crystal	space group	case	functional	remark	result
GeSi3C3Sn	#156	neutral vacancy on the C sublattice (V_C) (site 2 of 6), simulation box of 48 atoms	GFN1-xTB (tight binding)	-	electronic DOS in a window of about ±0.4 eV centered on the Fermi energy 0.128 states/eV per atom
LaYPd5Ga2	#123	neutral interstitial Pd (Pd_i), simulation box of 36 atoms	r²SCAN	-	electronic DOS in a window of about ±0.4 eV centered on the Fermi energy 0.442 states/eV per atom
CrPtPd6	P4/mmm	Ag substituting for Pt, 1 in 4	r²SCAN	-	electronic DOS in a window of about ±0.4 eV centered on the Fermi energy 1.224 states/eV per atom; spin polarization near the Fermi level 38.36 %; highest spin magnetic moment among all atomic sites 3.444 Bohr magnetons
SnSi5	#36	-	LDA	-	electronic DOS in a window of about ±0.4 eV centered on the Fermi energy 0.068 states/eV per atom
Zr5TaGe4	P4/m	In substituting for Ge, 1 in 12	r²SCAN	-	electronic DOS in a window of about ±0.4 eV centered on the Fermi energy 0.624 states/eV per atom
Mg3Si2	P4/mbm	Al substituting for Si, 1 in 16	r²SCAN+SOC	-	electronic DOS in a window of about ±0.4 eV centered on the Fermi energy 0.252 states/eV per atom
Ba2Ir2SnSi	#99	neutral vacancy on the Ir sublattice (V_Ir), simulation box of 24 atoms	r²SCAN	-	electronic DOS in a window of about ±0.4 eV centered on the Fermi energy 0.562 states/eV per atom
TaMoSi2C4	#156	Ga dopant on a Mo site (Ga_Mo), substituted fraction x = 1/4	HSE06	-	electronic DOS in a window of about ±0.4 eV centered on the Fermi energy 0.246 states/eV per atom
τ4-FeAl3Si2	#60	Mo dopant on a Fe site (Mo_Fe), substituted fraction x = 1/4	WC	-	electronic DOS in a window of about ±0.4 eV centered on the Fermi energy 0.332 states/eV per atom
TiPt4Ni3Si8	#6	Au dopant on a Pt site (Au_Pt) (site 2 of 4), substituted fraction x = 1/8	optPBE-vdW	-	electronic DOS in a window of about ±0.4 eV centered on the Fermi energy 0.430 states/eV per atom
Sc3N2	P-3m1	neutral N vacancy, 35-atom cell	v2-sregTM	-	electronic DOS in a window of about ±0.4 eV centered on the Fermi energy 0.472 states/eV per atom
Li9Mg2CoO3	#164	-	PBEsol	doubtful: the run may have ended in a false, metastable or unconverged electronic or spin state	electronic DOS in a window of about ±0.4 eV centered on the Fermi energy 0.526 states/eV per atom; spin polarization near the Fermi level -56.40 %; mixing energy relative to Li3MgO and Li3CoO in the Pm-3m structure -18.35 meV/atom
Fe2B2O5	P-1	Si substituting for B (site 1 of 2), 1 in 8	r²SCAN	-	electronic DOS in a window of about ±0.4 eV centered on the Fermi energy 0.126 states/eV per atom; spin polarization near the Fermi level -100 %; net μ_spin per cell 31 Bohr magnetons; highest spin magnetic moment among all atomic sites 3.537 Bohr magnetons
Mg4Pt5Cu	P4/mmm	neutral Mg vacancy (site 1 of 2), 40-atom cell	PBEsol	doubtful	electronic DOS in a window of about ±0.4 eV centered on the Fermi energy 0.305 states/eV per atom
triclinic CuWO4	P-1	Ag substituting for W, 1 in 4	PBEsol	not the ground state; doubtful: the moment doesn't fit the electron count, so bands are partly filled on this k-mesh	electronic DOS in a window of about ±0.4 eV centered on the Fermi energy 0.413 states/eV per atom; spin polarization near the Fermi level -10.74 %; net μ_spin per cell 1.936 Bohr magnetons; highest spin magnetic moment among all atomic sites 0.601 Bohr magnetons
Na6FeS4	#186	-	PBEsol	-	electronic DOS in a window of about ±0.4 eV centered on the Fermi energy 0.300 states/eV per atom; spin polarization near the Fermi level -99.71 %; highest spin magnetic moment among all atomic sites 3.114 Bohr magnetons
Mg2FeRh4Ge	#123	neutral vacancy on the Fe sublattice (V_Fe), simulation box of 32 atoms	r²SCAN	-	electronic DOS in a window of about ±0.4 eV centered on the Fermi energy 0.353 states/eV per atom; spin polarization near the Fermi level -0.01 %; net μ_spin per cell 13.86 Bohr magnetons; highest spin magnetic moment among all atomic sites 3.558 Bohr magnetons
ErPdCu4	#216	Pt dopant on a Pd site (Pt_Pd), substituted fraction x = 1/4	r²SCAN	doubtful: the cells may be in different spin or electronic states, so their differences needn't come from the stated change	electronic DOS in a window of about ±0.4 eV centered on the Fermi energy 0.862 states/eV per atom; spin polarization near the Fermi level -48.00 %; net μ_spin per cell 11.09 Bohr magnetons; highest spin magnetic moment among all atomic sites 2.739 Bohr magnetons
TiP4	#65	-	r²SCAN	-	electronic DOS in a window of about ±0.4 eV centered on the Fermi energy 0.423 states/eV per atom; Hill shear modulus 67.72 GPa; E_Hill 167.2 GPa; Poisson's ratio ν_H in the Hill approximation 0.234; longitudinal wave velocity of the polycrystalline aggregate 7.460 km s⁻¹; aggregate shear-wave velocity V_S 4.394 km s⁻¹
CaNi4Ga6	#187	-	HSE06	-	electronic DOS in a window of about ±0.4 eV centered on the Fermi energy 0.298 states/eV per atom
In6GaBi	#123	Pb dopant on an In site (Pb_In) (next to 4 Ga and 8 In), substituted fraction x = 1/24	HSE06	-	electronic DOS in a window of about ±0.4 eV centered on the Fermi energy 0.427 states/eV per atom
Y2NbIr3	#194	Gd dopant on an Y site (Gd_Y), substituted fraction x = 1/12	r²SCAN	-	electronic DOS in a window of about ±0.4 eV centered on the Fermi energy 0.633 states/eV per atom; spin polarization near the Fermi level 0.24 %; net μ_spin per cell 7.143 Bohr magnetons; highest spin magnetic moment among all atomic sites 6.831 Bohr magnetons
Ta4N5	#87	-	LDA	-	electronic DOS in a window of about ±0.4 eV centered on the Fermi energy 0.196 states/eV per atom
Co3Cu	P-6m2	Al substituting for Co (site 2 of 4), 4.17% Al	r²SCAN	-	electronic DOS in a window of about ±0.4 eV centered on the Fermi energy 0.744 states/eV per atom; spin polarization near the Fermi level -61.60 %; net μ_spin per cell 39.47 Bohr magnetons; highest spin magnetic moment among all atomic sites 1.972 Bohr magnetons
Sr2Ir2GaGe	#99	-	WC	-	electronic DOS in a window of about ±0.4 eV centered on the Fermi energy 0.490 states/eV per atom
TaPd2	#71	Ti dopant on a Ta site (Ti_Ta), substituted fraction x = 1/9	r²SCAN+SOC	-	electronic DOS in a window of about ±0.4 eV centered on the Fermi energy 0.567 states/eV per atom
Hf2Ti3CN4	#107	-	LDA	-	electronic DOS in a window of about ±0.4 eV centered on the Fermi energy 0.369 states/eV per atom
RhPd3As8	R-3	In substituting for Pd, 1 in 6	r²SCAN	-	electronic DOS in a window of about ±0.4 eV centered on the Fermi energy 0.330 states/eV per atom
Ag2IrF6	#162	neutral vacancy on the Ag sublattice (V_Ag), simulation box of 27 atoms	LDA	-	electronic DOS in a window of about ±0.4 eV centered on the Fermi energy 0.609 states/eV per atom; spin polarization near the Fermi level -50.37 %; net μ_spin per cell 3.999 Bohr magnetons; highest spin magnetic moment among all atomic sites 0.777 Bohr magnetons
CaTi2O4	Cmcm	Zr substituting for Ti, 1 in 12	GAM	-	electronic DOS in a window of about ±0.4 eV centered on the Fermi energy 0.471 states/eV per atom
HfPd2Te6	#164	-	r²SCAN+D3(BJ)	-	electronic DOS in a window of about ±0.4 eV centered on the Fermi energy 0.468 states/eV per atom
Ta3Mo5	#160	-	rVV10	-	electronic DOS in a window of about ±0.4 eV centered on the Fermi energy 0.588 states/eV per atom